r2SCAN ΔSCF on HSE06 geometries gives an O atom (bonded to 2 Si at 1.61 to 1.64 Å with an angle of 178°; 2.5 Å into the amorphous SiO2 from the Si/SiO2 interface at the channel's upper face) in a stack of HfO2/SiO2 on Si(001) (model 2) (remark: atoms' shifts narrowly missed their lab check; one small model of the interface) a ΔBE(O 1s) vs. the interior mean of the a-SiO$_{2}$ on the channel's top surface of -0.01 eV.
LDA on r2SCAN+rVV10 geometries gives the short-circuited TiC(111)/wz-AlN(0001)/TiC(111) heterostructure with each electrode terminated by its C plane (film: 8 cation layers, single domain, electrodes: cubic (B1) TiC strained to film, interfaces: abrupt) (remark: the same calculation in r2SCAN+rVV10 missed its lab check; includes any change in the interface's bonding) an electron barrier with polarization pointing away from the electrode minus that with it pointing toward the electrode of -2.40 eV.
rev-vdW-DF2 predicts that CHCHCHCHCCHC(a) → CCHCHCHCCHC(a) + H(a) on the Ni(111) facet (remark: not checked against measurements) has a reaction energy E$_{rxn}$, non-interacting separate adsorbates of -0.10 eV.
LDA on r2SCAN+rVV10 geometries gives the 180° polarization domain wall on (10$\bar{1}$0) in wurtzite-structure Al$_{0.833}$Sc$_{0.083}$B$_{0.083}$N (IDB* zigzag wall, one random alloy configuration, 216-site supercell) (remark: not checked against measurements; the walls aren't all flat) an E$_{DW}$ of 263 mJ/m² and an average Peierls-type barrier for one-step motion of a flat domain wall of 478 mJ/m².
GGA-PBEsol gives a pseudomorphic V film on Pt(100) (remark: the same calculation in r2SCAN+rVV10 missed its lab check on wetting; the program warned about an electronic state) an average energy per atom to desorb the whole first monolayer as free atoms of 6.07 eV.
r2SCAN+rVV10 gives the band of the rock of SiH3 bonded to Ge (2 modes per cell) at the reacting site after the step SiH4(g) → SiH3* + H* (at two bonded surface atoms (bare Ge and bare Ge)) on otherwise H-covered Si(110) (1.3 nm² cell) (remark: the product may have lower forms) an intensity-weighted mean harmonic frequency of 519 cm⁻¹ and a harmonic wavenumber with deuterium substituted for hydrogen of 386 cm⁻¹.
r2SCAN+rVV10 predicts that the reaction Hf(OCH3)* + F* + CH3OH(g) → Hf(OCH3)2* + HF(g) at a top Hf atom (originally bonded to already come out onto the surface, 6.3 Å from its site, and has 6 F) on fluorinated monoclinic HfO2(-111), with 18.3 F per nm² (in a rebuilt form of the surface, 1.31 nm² cell) (remark: not checked against measurements; includes a rearrangement of the surface; the surface has many rebuilt forms, and lower ones may exist; the surface is metastable, as it has a lower form) has a ligand uptake energy (negative = exothermic) of 0.17 eV.
LDA gives Ce-doped monoclinic ZrO$_{2}$ (P21/c) with 12.5% of the cations substituted and the dopants clustered on neighboring sites (fully relaxed Zr$_{28}$Ce$_{4}$O$_{64}$ supercell) a shortest axis of the pseudocubic unit cell of 5.142 Å, an intermediate pseudocubic lattice parameter of 5.221 Å and a maximum pseudocubic lattice parameter of 5.279 Å.
r2SCAN+rVV10//rev-vdW-DF2 predicts that the (CH$_{3}$)$_{3}$CNH$_{2}$ adsorbate on Ru(0001) precovered with ethylcyclopentadienyl at an areal density of 1.9 nm⁻² (slab area 1.59 × 10⁻¹⁴ cm² per cell) (remark: the same calculation in rev-vdW-DF2 missed its lab check on clean surfaces) has an adsorption energy E$_{ads}$ (negative = bound) of -1.18 eV.
HSE06 ΔSCF gives the mean line of the regular O atoms inside the amorphous SiO2 in a stack of orthorhombic-phase (100) HfO$_{2}$ on top of a-SiO$_{2}$ (remark: one small model of the interface; includes this model's interface dipole) an O 1s photoelectron peak shift in binding energy, zeroed at the mean line within the orthorhombic HfO$_{2}$ film of 1.78 eV.
LAK on r2SCAN geometries predicts that an O atom (bonded to 1 In and 2 Ga; 2.83 Å from the defect) at interstitial H (charge -1; as a hydroxyl; nearest metals Zn at 2.2 Å, In at 2.5 Å, In at 2.6 Å, Ga at 2.7 Å and Zn at 2.7 Å) in amorphous In-Ga-Zn oxide (In:Ga:Zn = 2:2:1) (remark: such values missed their lab check; a learned potential made the glass; metals trap two of the electrons, and in HSE06 such forms are almost never as stable as charge +1; includes a lasting rearrangement of the glass) has a NQCC C_Q for ¹⁷O of 5.91 MHz.
r2SCAN+rVV10 predicts that the reaction Me* + H* → CH4 (ligand's removal by adsorbed hydrogen; following CH4 → Me* + H*) on bare Mo(110) (1.12 nm² cell) has a ΔZPE‡ of -0.02 eV and a zero-point correction to ΔE$_{rxn}$, to the separated products of 0.12 eV.
r²SCAN predicts that an O atom (bonded to 3 Ga; 3.08 Å from the defect) at an O vacancy (charge +2; the missing O was bonded to 1 In, 1 Ga and 1 Zn; nearest metals In at 1.7 Å, Zn at 2.1 Å, Zn at 3.0 Å, Ga at 3.1 Å and Ga at 3.4 Å) in amorphous InGaZnO$_{4}$ (a-InGaZnO$_{4}$) (remark: not checked against measurements; a learned potential made the glass; includes a lasting rearrangement of the glass; without the cell's charged background, about 0.2 eV higher per unit of positive charge; with the core hole its sign may differ) has an O 1s binding energy shift without final-state effects, relative to the O average in the defect-free film of 0.40 eV and an O 1s binding energy shift without final-state effects, relative to the same atom in the absence of the defect of -0.34 eV.
r2SCAN+rVV10 gives Zr(NMe2)4 adsorbed on fluorinated β-Ga2O3(010), with 2.9 terminal F and 8.7 bridging F per nm² (coverage 0.73 per nm², intact) (remark: the surface is metastable, as it has a lower form; a bond of the surface opens) a shortest adsorbate–surface Zr–F distance of 2.16 Å, a shortest adsorbate–surface N–Ga distance of 2.00 Å, a largest Δd(Zr-N) on adsorption of 0.227 Å, a largest Δd(C-N) on adsorption of 0.041 Å and a largest Δd(C-H) on adsorption of -0.014 Å.
HSE06 (partly with r2SCAN force constants) + T-matrix and Boltzmann transport gives tantalum at the indium position in bixbyite indium oxide (No. 206) (In site with C2 symmetry, charge state +2, free-carrier scattering neglected, defect concentration 1 × 10²⁰ cm⁻³) (remark: the same calculation in r2SCAN missed its lab check on dopants that give free carriers) a κ$_{L}$ (300 K, defect mass perturbation only) of 12.2 W/m·K.
r2SCAN-D4/SMD//B3LYP-D4 with 12 explicit outer waters predicts that the aqueous ligand exchange reaction [SiO$_{2}$(OH)$_{2}$]²⁻ + C$_{4}$H$_{6}$O$_{5}$ → [Si(C$_{4}$H$_{3}$O$_{5}$)(OH)$_{3}$]²⁻ + H$_{2}$O (ligand, in any protonation state: L-malate) (remark: not checked against measurements, and ωB97M-V/SMD's mean absolute error on binding constants is 1.8 log units) has a decimal logarithm of the equilibrium constant K at 25 °C of 8.4.
ωB97M-V//ωB97X-D3(BJ) predicts that gaseous Cu(NMe3) (name: (trimethylamine)copper) (remark: not checked against measurements) has an adiabatic IE of 5.47 eV.
r2SCAN-D4//ωB97X-D3(BJ) gives gaseous AlMe2(nPr) (name: dimethyl(propyl)aluminium) (remark: this method's mean absolute error is over its lab check's limit) an IP_vert of 8.74 eV.
r2SCAN+rVV10 predicts that Hf(OiPr)4 adsorbed on TiN(111), with a full layer of NH in the places of the next N (0.68 intact molecules per nm²) (remark: an idealized termination) has a substrate deformation energy E$_{def}$,sub of 0.90 eV, an adsorbate distortion energy of 2.67 eV, an interaction term of the adsorption energy, with adsorbate and surface in their deformed geometries of -5.07 eV and a change in nonlocal dispersion energy on adsorption of -1.27 eV.
r2SCAN-D4//ωB97X-D3(BJ) gives the gas-phase ion-pair formation e⁻ + Rh(C5Me5)(C2H4) → Rh(C5Me5)⁻ + C2H4⁺ + e⁻ (remark: not checked against measurements) a thermochemical threshold E$_{th}$(0 K) of 11.70 eV.
r2SCAN+rVV10 predicts that an unsupported 8-cation-layer ZrO$_{2}$ (100) slab cleaved from the tetragonal P42/nmc phase (hkl in the 3.6 × 3.6 × 5.2 Å cell setting, 3 HF/37 Å² adsorbed on each face) (remark: not checked against measurements; it may have no barrier to the lower form; sensitive to the arrangement of H; only metastable; the k-mesh can miss a band edge) has a bulk-based electron affinity of the surface with the higher vacuum level of 3.27 eV and an E$_{ea}$ relative to the bulk conduction-band edge (face with the lower vacuum energy) of 2.94 eV.
r2SCAN+rVV10//rev-vdW-DF2 gives the Hf(CH$_{3}$NCH$_{2}$)(N(CH$_{3}$)$_{2}$)3 surface species on (100)-oriented, Hf/N-terminated HfN (remark: the same calculation in rev-vdW-DF2 missed its lab check; the program warned about an electronic state) a formation energy relative to Hf(s), CH$_{4}$(g), NH$_{3}$(g) and H$_{2}$(g) of 2.36 eV.
ωB97M-V/SMD//B3LYP-D4 gives the second intermediate in the aqueous cleavage of the Si-N bond of SiF3-N(SiH3)2 (a cluster model of silicon nitride) by water (helped by ethylenediamine) (3 further explicit waters, etchant at 1 mol/L, associative path; at this point: adduct) a Wiberg bond index of the Si–N bond to the leaving group of 0.72, a partial charge on the central Si from IAO population analysis of 1.93 e, a partial charge on the leaving nitrogen from intrinsic atomic orbital analysis of -1.33 e and a Wiberg bond index of the newly formed Si–O bond of 0.74.
r²SCAN gives oxygen-vacancy–chlorine complex near the amorphous SiO$_{2}$/amorphous InGaZnO$_{4}$ interface (model no. 2) (0.5 Å into the a-InGaZnO$_{4}$ from interface 1) (remark: one site in one model; includes a wider rearrangement of the stack; a lower structure may be missing; not checked against measurements) an E$_{b}$(Cl) at E$_{F}$ = E$_{V}$ of a-InGaZnO$_{4}$ (vs. free Cl atom, E$_{b}$ > 0 means bound) of 2.39 eV, a Cl binding energy with E$_{F}$ at midgap of a-InGaZnO$_{4}$ (free-atom reference, positive = bound) of 3.15 eV and an E$_{b}$(Cl) at E$_{F}$ = E$_{C}$ of a-InGaZnO$_{4}$ (vs. free Cl atom, E$_{b}$ > 0 means bound) of 3.90 eV.